DFT results

## Y₂ScGa₆ (P6/mmm), (101̄0) slab, 12.7 Å thick layer
HISS results
remark: doubtful: it includes the strain energy of another functional's geometry
surface energy γ: 1.18 J/m²

## rock-salt gallium telluride, (110) slab, 10.2 Å thick layer
HSE results
remark: doubtful: it includes the strain energy of another functional's geometry
surface energy γ: 0.39 J/m²